Computed values

With HSE06 ΔSCF on r2SCAN geometries, we obtain for an Ag–Sn defect pair (Ag_Zn–Sn_Zn) in ZnO (charge +1, atom: Ag with 4 O at 2.19 to 2.53 Å, part of the defect) (remark: such values missed their lab check, which had only other elements) an Ag 3d core-level binding energy shift relative to substitutional Ag on the Zn site in charge state -1 of 1.06 eV.
With DFT (r2SCAN), we obtain for As on Ga's site at the perfect screw dislocation in GaAs (F-43m, cubic) (Burgers vector 1/2⟨110⟩, line along ⟨110⟩, core structure: glide set, reconstructed with a double period, one defect per 16.0 Å of line) (remark: this method missed its lab check in Si) a binding energy to the dislocation (positive = attractive) at a Fermi level 0.14 eV above the VBM of 1.26 eV and a binding energy to the dislocation (positive = attractive) at a Fermi level 0.79 eV above the VBM of 1.68 eV.
With HISS, we obtain for a B–C defect pair (B_Si–C_Si) in beta-Si₃N₄ (spin magnetic moments of 2 and 1 μB in charge states +1 and 0, respectively, metastable in charge state +1) (remark: this method missed its lab check) a (+/0) CTL above the VBM of 0.77 eV and a (+/0) CTL below the CBM of 5.86 eV.
Calculations on Ru replacing Zr (Ru_Zr) in m-ZrO₂ (charge -3, spin 1/2, about C1 symmetry, nucleus: O with 2 Zr at 1.92 to 2.00 Å, 2.89 Å from the atom with the most spin) with r2SCAN on HSE06 geometries (remark: this charge is never the stable one; in a test radical the isotropic part was over 25% off the all-electron value) yield an isotropic ¹⁷O HFCC of -2.30 MHz and a ¹⁷O dipolar hyperfine coupling T (A∥ = a_iso + 2T) of -0.64 MHz.
With DFT (r2SCAN), we obtain for AlSb (F-43m, cubic) (tensile axis ∥ [111], all other σij = 0) an Al-Sb bond length (most elongated bond of this type) under a tensile strain of 12.5% of 2.935 Å, an Al-Sb bond length (most elongated bond of this type) under a tensile strain of 15% of 3.016 Å, an Al-Sb bond length (most elongated bond of this type) under a tensile strain of 17.5% of 3.112 Å and an Al-Sb bond length (most elongated bond of this type) under a tensile strain of 20% of 3.220 Å.
With r2SCAN+rVV10, we obtain for the reaction Ge-Se + HBr → Ge-Br + H-Se of one molecule with one Ge-Se bond in amorphous GeSe2 (at one 2.36 Å bond picked as typical, with the attacked Ge bonded to 4 Se, and the leaving Se to 2 Ge at an angle of 102° to the bond, in the product) (remark: a learned potential made the glass) an atoms-in-molecules (AIM) charge on the Ge undergoing attack of 1.08 e, a net Bader charge on the departing Se of -0.18 e, an atoms-in-molecules (AIM) net charge of the molecule's bromine of -0.44 e and a transferred-H Bader charge of -0.02 e.
With r2SCAN with a full core hole, we obtain for an O atom (neighbours Ga at 1.84 Å (which has 4 O), In at 2.08 Å (5 O), In at 2.19 Å (5 O); 2.13 Å from the defect) at an O vacancy (charge +2; the missing O was bonded to 2 In and 1 Ga; nearest metals Ga at 2.0 Å, In at 2.3 Å, In at 2.6 Å, Ga at 2.9 Å and Ga at 3.7 Å) in amorphous indium gallium oxide with an atomic In:Ga ratio of 2:1 (broadening of 1 eV, energy axis shifted so the ZnO peak matches experiment) (remark: not checked against measurements; a learned potential made the glass) an O K-edge XANES peak height (absolute cross section, peak 1 of 3) of 0.91 Mb, an O K-edge XAS peak cross-section (peak 2 of 3) of 0.74 Mb and a peak absorption cross section σ_peak at the oxygen K edge (3rd peak out of 3) of 0.37 Mb.
With optB86b-vdW on r2SCAN geometries, we obtain for Os replacing Al (Os_Al) in Al₂Pt (Fm-3m, cubic) (Δμi ≤ 0 and vacancy E_f ≥ 0 as the only bounds on the rich limits, no limits from other compounds) (remark: not checked against measurements) a heat of solution of bulk osmium at the Pt-rich limit of 1.42 eV and a heat of solution of bulk osmium at the Al-rich limit of 2.75 eV.